Simulation summary

Within HSE06 hybrid DFT, the vacancy-H pair (Va_N–H_i) in AlN (charge -1, spin 1/2, about C1 symmetry, nucleus: N with 4 Al at 1.87 to 1.92 Å, 4.8 Å from the atom with the most spin) is found to have a ¹⁴N A-tensor eigenvalue of smallest magnitude of 21.0 MHz, a ¹⁴N HFC principal value A_ii (second largest in magnitude) of 21.2 MHz, a largest-magnitude principal value of the ¹⁴N hyperfine tensor of 27.0 MHz and a core spin-polarisation contribution to the ¹⁴N Fermi contact term of -1.45 MHz. Within HSE06 hybrid DFT, interstitial C in beta-Si3N4 (charge +1, spin 1/2, about C1 symmetry, nucleus: N with 3 Si at 1.71 to 1.73 Å, 2.77 Å from the atom with the most spin) is found to have a ¹⁴N A-tensor eigenvalue of smallest magnitude of 4.88 MHz, a ¹⁴N HFC principal value A_ii (second largest in magnitude) of 4.94 MHz, a largest-magnitude principal value of the ¹⁴N hyperfine tensor of 8.64 MHz and a core spin-polarisation contribution to the ¹⁴N Fermi contact term of -0.99 MHz. Within HSE06 hybrid DFT, the Al-N pair (Al_Si–N_O) in low quartz (SiO2) (charge +1, spin 1/2, about C1 symmetry, nucleus: N with 1 O at 1.34 Å, 1 Si at 1.82 Å and 1 Al at 1.92 Å, part of the defect and with the most spin) is found to have a ¹⁴N A-tensor eigenvalue of smallest magnitude of 0.80 MHz, a ¹⁴N HFC principal value A_ii (second largest in magnitude) of -0.81 MHz, a largest-magnitude principal value of the ¹⁴N hyperfine tensor of 106 MHz and a core spin-polarisation contribution to the ¹⁴N Fermi contact term of -35.0 MHz. N-site Sb in GaN (charge +2, spin 1, about C1 symmetry, nucleus: N with 4 Ga at 1.90 to 1.98 Å, 3.25 Å from the atom with the most spin, mean of 2 alike) was studied in HSE06 hybrid DFT (remark: the ground state is unsure), where its ¹⁴N A-tensor eigenvalue of smallest magnitude equals 3.08 MHz, its ¹⁴N HFC principal value A_ii (second largest in magnitude) equals 3.11 MHz, its largest-magnitude principal value of the ¹⁴N hyperfine tensor equals 10.7 MHz and its core spin-polarisation contribution to the ¹⁴N Fermi contact term equals -2.47 MHz. The N-P pair (N_C–P_C) in 4H-SiC (4H polytype, charge +1, spin 1/2, on the hexagonal site of C and the hexagonal site of C, about C1 symmetry, nucleus: N with 4 Si at 1.88 to 1.90 Å, part of the defect, 1.88 Å from the atom with the most spin) was studied in HSE06 hybrid DFT (remark: sensitive to the k-mesh), where its ¹⁴N A-tensor eigenvalue of smallest magnitude equals 51.9 MHz, its ¹⁴N HFC principal value A_ii (second largest in magnitude) equals 52.1 MHz, its largest-magnitude principal value of the ¹⁴N hyperfine tensor equals 56.2 MHz and its core spin-polarisation contribution to the ¹⁴N Fermi contact term equals -0.23 MHz. O-site N in cassiterite (SnO2) (charge +3, spin 1, about C1 symmetry, nucleus: N with 1 O at 1.27 Å and 1 Sn at 2.22 Å, part of the defect and with the most spin) was studied in HSE06 hybrid DFT (remark: this charge is never the stable one), where its ¹⁴N A-tensor eigenvalue of smallest magnitude equals -7.42 MHz, its ¹⁴N HFC principal value A_ii (second largest in magnitude) equals 39.4 MHz, its largest-magnitude principal value of the ¹⁴N hyperfine tensor equals 55.7 MHz and its core spin-polarisation contribution to the ¹⁴N Fermi contact term equals -35.1 MHz. Sn on Si's site in Si2N2O [Cmc21] (charge -1, spin 1/2, about C1 symmetry, nucleus: N with 2 Si at 1.68 to 1.69 Å and 1 Sn at 2.11 Å, 2.11 Å from the atom with the most spin) was studied in HSE06 hybrid DFT (remark: this charge is never the stable one), where its ¹⁴N A-tensor eigenvalue of smallest magnitude equals 6.31 MHz, its ¹⁴N HFC principal value A_ii (second largest in magnitude) equals 6.41 MHz, its largest-magnitude principal value of the ¹⁴N hyperfine tensor equals 8.37 MHz and its core spin-polarisation contribution to the ¹⁴N Fermi contact term equals -0.34 MHz. Within HSE06 hybrid DFT, the H-H pair (H_i–H_i) in h-BN [P63/mmc, no. 194] (at the measured lattice, charge +1, spin 1/2, about Cs symmetry, nucleus: N with 3 B at 1.44 to 1.46 Å, 2.16 Å from the atom with the most spin, mean of 2 alike) (remark: this charge is never the stable one) is found to have a ¹⁴N A-tensor eigenvalue of smallest magnitude of 2.98 MHz, a ¹⁴N HFC principal value A_ii (second largest in magnitude) of 3.48 MHz, a largest-magnitude principal value of the ¹⁴N hyperfine tensor of 27.6 MHz and a core spin-polarisation contribution to the ¹⁴N Fermi contact term of -7.94 MHz.